r2SCAN-D4//ωB97X-D3(BJ) gives the gas-phase dissociative ionization e⁻ + RuCpEt → RuCp⁺ + C2H5 + 2 e⁻ (remark: not checked against measurements) a minimum energy thermochemically required for the reaction at 0 K of 8.81 eV.
PBEsol gives perovskite-type CaTiO₃ in which tin replaces 5 of the titanium atoms in 8 formula units (single stress-free SQS, space group P1, pseudocubic axes a ≤ b ≤ c, single-domain response at 0 K and constant strain) (remark: not checked against measurements; r2SCAN+rVV10 overestimates undoped CaTiO3's permittivity) an a-axis large-signal dielectric constant κ for a ±1 MV/cm field swing of 37.0, a polarization change ΔP along a under 1 MV/cm applied in the dielectrically stiffer sense of 2.89 μC/cm2, a capacitive energy density at an a-axis electric field of 1 MV/cm with the stiffer polarity of 1.42 J/cm³, an electric-field-induced polarisation at 1 MV/cm along the softer of the ±a directions of 3.47 μC/cm2 and an energy storage density at 1 MV/cm along the a axis, in the softer sense of 1.82 J/cm³.